Computed values

Compound	Symmetry	Method	Mean distance from the Lu site to its 7 nearest neighbours [Å]
La₃LuO₆	Cm, no. 8	PBE	2.463